{"formula": "F on O's site in amorphous InGaZnO4 of low density (4.75 g/cm³)", "case": "at an O site originally bonded to Ga at 1.83 Å, Ga at 1.85 Å, Zn at 1.90 Å", "xc": "HSE06 (relaxed in HSE06)", "remark": "a learned potential made the glass; not checked against measurements; one site in one model", "Fermi level, counted upwards from the conduction band minimum, at which the ion takes two electrons and parts into a neutral O vacancy and a distant ion (charge +1) [eV]": 0.42}